Calculated properties

When the (110) surface plane of tetragonal Ca-Pd-Ag compound Ca5PdAg4 (space group P4/mmm) (10.2 Å film) is calculated with hybrid DFT (HSE06) (remark: doubtful: it includes the strain energy of another functional's geometry), the specific surface energy is 0.57 J/m2.
We ran hybrid DFT (HSE06) on the (100) surface plane of orthorhombic calcium tin oxide (Ca2SnO4) (space group Pbam) (11.5 Å film) and found that its IP is 6.57 eV.